{"formula": "LaInSb", "sg": "C2/m, no. 12", "case": "nonmagnetic calculation", "xc": "r²SCAN+rVV10", "mass per unit volume [g/cm³]": 6.51, "cohesive energy E_c [eV per atom]": 4.18, "DOS at E_F [per eV per atom]": 0.256}
{"formula": "Li7Ba6Cu3MgGe4Si2S24", "sg": "P1, no. 1", "xc": "r2SCAN", "V/N [Å³/atom]": 23.1}
{"formula": "scandium aluminate perovskite", "xc": "HSE06", "remark": "without LO-TO splitting", "highest Γ-point phonon frequency [cm-1]": 731}
{"formula": "BaCu2CdO4", "sg": "I-42m, no. 121", "xc": "PBEsol", "magnetic moment per atom [μB/atom]": 0.00}
{"formula": "TlSe-type thallium indium disulfide", "xc": "r2SCAN", "formation energy [eV per atom]": -0.68}
{"formula": "HfV2 (10-12)", "sg": "P6_3/mmc, no. 194", "xc": "r2SCAN", "vacuum work function [eV]": 3.67}
{"formula": "KTi3Sn2Sb3", "sg": "P6/mmm, no. 191", "xc": "r²SCAN+rVV10", "mass per unit volume [g/cm³]": 5.66, "ΔE vs. competing phases [meV/atom]": 81, "cohesive energy E_c [eV per atom]": 3.85, "DOS at E_F [per eV per atom]": 0.58}
{"formula": "CdSb2", "sg": "I4_122, no. 98", "xc": "r²SCAN+rVV10", "incompressibility [GPa]": 36}
{"formula": "Ba4Cu5Ag", "sg": "C2/m", "xc": "r2SCAN", "formation energy [eV per atom]": 0.02}
{"formula": "Y4Sb3O", "sg": "P4/nmm", "case": "(111) surface", "xc": "r2SCAN", "vacuum work function [eV]": 3.53}
{"formula": "Y18O18(CN2)6Te2Se", "sg": "P-31m, no. 162", "xc": "r2SCAN", "formation energy [eV per atom]": -2.61}
{"formula": "Na2AgSb", "sg": "Cmcm, no. 63", "case": "temperature: 300", "xc": "r²SCAN+rVV10", "highest principal lattice thermal conductivity (LTC) at 300 K from an r2SCAN phonon BTE calculation [W/(m·K)]": 1.87, "κ_L (avg., isotopically pure, 300 K, r2SCAN-BTE) [W/(m·K)]": 1.40, "r2SCAN BTE 4ph share of heat-carrying phonon scattering at T = 300 K [%]": 13.3, "phonon MFP at 50% of cumulative κ_L at 300 K from the Boltzmann transport equation with r2SCAN [nm]": 19.6, "lattice contribution to the thermal conductivity along a at 300 K (Boltzmann transport, r2SCAN functional) [W/(m·K)]": 1.13, "κ_L along b at 300 K (r2SCAN, phonon BTE) [W/(m·K)]": 1.20}